{"compound": "low-density a-InGaZnO4 model with ρ = 5.53 g·cm⁻³", "system": "O atom (bonded to 1 In, 1 Ga and 1 Zn at 1.91 to 2.13 Å), no defects, quench #2", "method": "r2SCAN meta-GGA", "remark": "such values missed their lab check; a learned potential made the glass", "¹⁷O quadrupole coupling constant (C_Q) [MHz]": 5.35, "EFG asymmetry parameter η": 0.45}